First-principles data

When rhombohedral Ti2CN (R-3m) (in the Zr2CN lattice) is calculated with PBEsol, the density of states within about 0.2 eV of the Fermi level is 0.450 states/eV per atom and the mean Fermi velocity is 4.673 10⁵ m/s.